Simulation summary

Cd2SnSe3S (Cm), Cm order with 67% unlike pairs
functional: DFT-r2SCAN
energy difference ΔE with respect to the P1 ordered configuration: 1.902 meV per atom

Cs₂H₂SSe (P-1, No. 2), P-1 order with 100% unlike pairs
functional: DFT (LDA)
remark: doubtful: it includes the strain energy of another functional's geometry
energy difference ΔE with respect to the P1 ordered configuration: -1.040 meV per atom